Simulation summary

formula	case	functional	remark	initial-state Ga 1s binding-energy shift (relative to its element's mean in the defect-free film) [eV]	initial-state Ga 1s binding-energy shift (relative to the same atom without the defect) [eV]
melt-quenched amorphous InGaZnO4 (quench rate 270 K/ps)	Ga atom (bonded to 4 O; to 5 O without the defect; 2.07 Å from the defect) at an O vacancy (charge +2; the missing O was bonded to 2 Ga and 1 Zn; nearest metals Ga at 2.1 Å, Ga at 2.7 Å, Zn at 2.7 Å, Ga at 3.4 Å and Zn at 3.9 Å)	r2SCAN	not checked against measurements; a learned potential made the glass; without the cell's charged background, about 0.2 eV higher per unit of positive charge; with the core hole its sign may differ	0.09	0.37